DFT results

Be substituting for C in β-SiC (net charge +4, off-centre Be in the optimised geometry, akin to an interstitial with an adjacent vacancy) was studied in PBEsol (partly with r2SCAN force constants) + T-matrix (remark: not checked against measurements; the defect's scattering is probably a little low; a weak resonance can come from the cell's size; from a small supercell, whose images affect the defect strongly), where its phonon-scattering resonance frequency f_res equals 5.7 THz.